Simulation summary

tetragonal Y2RuGa (space group P4/mmm) by r²SCAN -> gallium 4p occupation number per atom 2.2, Ga 4p-band center vs. EF (occupied states) -1.88 eV
tetragonal Sr4LaTe5 (space group I4/mmm) by r2SCAN+rVV10 -> compression modulus 41 GPa
orthorhombic C4H24Cl7LuN4 (space group Pba2) by r2SCAN+rVV10 -> calculated minimum direct energy gap 6.10 eV
orthorhombic YMg2Zn (space group Cmcm) by r²SCAN -> real part of the dielectric constant at a wavelength of 633 nm -16, dielectric loss factor ε″ at 633 nm wavelength 20
FrCr(CO3)2 (space group R-3) by r2SCAN+U -> Vzz(Fr) -50.7 ×10²¹ V/m², quadrupole asymmetry parameter for francium 0.00, Vzz(Cr) 0.50 ×10²¹ V/m², quadrupole asymmetry parameter for chromium 0.00, unsigned quadrupole coupling constant (QCC) of Cr 1.81 MHz, highest ν_NQR(Cr) 0.906 MHz
tetragonal Pu4Cl5F4 (space group I4/m) by r²SCAN -> calculated full band gap of the gapped spin channel 5.63 eV
trigonal CsMnIO6 (space group P312) by r²SCAN -> electron effective mass for density of states calculations 3.4 m0, effective density of states in the conduction band at 300 K 1.6e+20 cm^-3, energy offset of the next same-spin conduction band 0.37 eV, effective hole mass 48 m0, valence-band density-of-states effective mass 21 m0, valence band effective density of states Nv at 300 K 2.4e+21 cm^-3
triclinic In6IrCl10 (space group P-1) by r2SCAN+rVV10 -> N(EF) 0.14 per eV per atom
monoclinic Sc4Sb2AsSe (space group P2/m) by r²SCAN -> perceptual lightness L* 68, CIE a* 0.00, colour coordinate b* -4, metric chroma C*ab 4
orthorhombic SrRhIr (space group Imma) by r²SCAN -> elastic tensor component C44 57.7 GPa, elastic tensor component C55 55.0 GPa, elastic tensor component C66 46.3 GPa
orthorhombic GdNiAl4 (space group Cmcm) by r²SCAN -> magnetization M 0.00 μB per atom
rhombohedral Li2CaCdCl6 (space group R3) by r²SCAN -> volume 22.6 Å³/atom
monoclinic La4As3Se (space group P2/c) by r2SCAN+rVV10 -> N(EF) 0.27 per eV per atom
orthorhombic Pr3Cu4Sn4 (space group Immm), 119Sn Mössbauer parameters by r²SCAN -> site-averaged isomer shift δIS (CaSnO3 or SnO2 reference) 1.75 mm/s
tetragonal Cs2UI5Cl (space group I4mm) by r2SCAN+U -> calculated band gap 1.63 eV
YTa2Si2 (space group I4/mmm) by r²SCAN -> Vzz(Si) 1.18 ×10²¹ V/m², quadrupole asymmetry parameter for silicon 0.00
orthorhombic Ca2InBi5 (space group Cmmm) by r2SCAN+rVV10 -> real part of the dielectric constant at a wavelength of 633 nm -22, dielectric loss factor ε″ at 633 nm wavelength 16
monoclinic RbFe2Cl8 (space group C2/m) by r²SCAN -> mean-field transition temperature TMF 203 K, spin wave (SW) bandwidth WSW 43 meV, maximum magnon velocity 9.0 km/s
Pd8Bi2Te (space group C2/m) by r²SCAN -> N(EF) 0.37 per eV per atom
triclinic Pt2Ag4Au3 (space group P-1) by r²SCAN -> real part of the dielectric constant at a wavelength of 633 nm -8.6, dielectric loss factor ε″ at 633 nm wavelength 15
tetragonal VCuGa2 (space group P4/mmm) by r²SCAN -> enthalpy of formation -0.21 eV atom⁻¹
MnSnGeO5 (space group C2/c) by r2SCAN+U -> magnetization M 0.00 μB per atom
orthorhombic K2Ni3Se4 (space group Fddd) by r²SCAN -> Vzz(K) -0.94 ×10²¹ V/m², quadrupole asymmetry parameter for potassium 0.97, unsigned quadrupole coupling constant (QCC) of K 1.37 MHz, highest ν_NQR(K) 0.785 MHz, Vzz(Se) -3.15 ×10²¹ V/m², quadrupole asymmetry parameter for selenium 0.81
tetragonal RaYCuFeO5 (space group P4mm) by r2SCAN+U -> modulus of the Cu atomic spin moment with SO coupling 0.58 μB, modulus of the Fe atomic spin moment with SO coupling 3.71 μB